According to PBE0-D3(BJ)//ωB97X-D3(BJ), gas-phase MnI(CO)⁺ production via e⁻ + MnI(CO)₂ → MnI(CO)⁺ + CO + 2e⁻ (remark: not checked against measurements) has a thermochemical threshold energy at 0 K of 7.93 eV. At the transition-state theory on r2SCAN+rVV10 level, the reaction O-H* + MoCp2H2 → O-MoH(C5H5)2* + H2 (MoCp2H2 = bis(cyclopentadienyl)dihydridomolybdenum) on a-SiO₂ with an OH site density of 4.1 sites/nm² (at a gas pressure of 10 Pa, in a 1.45 nm² simulation cell) (remark: this method missed its lab check on sticking probabilities; a higher saddle may lie on the way; one patch of a glass that a learned potential made; the reference surface relaxed to a lower form; the slab has a lower form; the surface rearranged as it relaxed) shows a log10 of the reverse rate constant in s⁻¹ (250 °C) of -0.3 and a log10 of the reaction probability per collision (250 °C) of -6.9. At the harmonic transition-state theory on RPBE//rev-vdW-DF2 level, the surface dissociation step CCHCHCHCHC(ad) → 2 CHCHC(ad) on ruthenium(10-15) shows a log10 of the forward rate constant in s⁻¹ (200 °C) of 5.5, a log10 of the forward rate constant in s⁻¹ (300 °C) of 6.8, a log10 of the forward rate constant in s⁻¹ (400 °C) of 7.7 and a log10 of the backward rate constant in s⁻¹ (300 °C, per site at unit coverages) of 4.6. According to HSE06+rVV10 on r2SCAN+rVV10 geometries, one Cu atom on free-standing graphene with a divacancy whose 4 rim atoms each carry one H (remark: not checked against measurements) has a barrier to pass through the sheet from where it lands of 1.22 eV.